YRu₂SiC(1 1 0) (Cmcm, no. 63) by r2SCAN meta-GGA → surface energy per unit area 2.16 J/m^2
Pb₃GeO₈ (Immm, no. 71) by r2SCAN, quasi-harmonic to first order → r²SCAN linear thermal expansion coefficient αc at 300 K 9.0 ppm/°C